First-principles data

Formula; Symmetry; Theory; Result
indium manganite; P6₃cm, no. 185; r2SCAN+U; bulk modulus 185 GPa
Y₄In₃; R3̄, no. 148; r2SCAN meta-GGA; "density 6.04 g/cm³; energy above competing phases 55 meV/atom; cohesive energy 3.93 eV/atom; states at Fermi level 0.74 per eV per atom"
Sc₆Zr₂O; C2/m, no. 12; r2SCAN meta-GGA; net moment 0.00 μB/atom
BaSr2Y6O12; P-6; r2SCAN meta-GGA; electronic permittivity by r2SCAN 3.91
potassium pentavanadate; P31m, no. 157; r2SCAN+rVV10; "density 3.14 g/cm³; energy above competing phases -8 meV/atom; cohesive energy 5.63 eV/atom"
CaCu₃Ga₂; Cmmm, no. 65; r2SCAN meta-GGA; "shear modulus 49 GPa; Young's modulus 126 GPa"
ordered Ta₁.₅Nb₀.₅S₃; P6₃22, no. 182; r2SCAN meta-GGA; net moment 0.00 μB/atom
Sc₃TeSe₃; I4₁32, no. 214; r2SCAN meta-GGA; volume 24.9 Å³/atom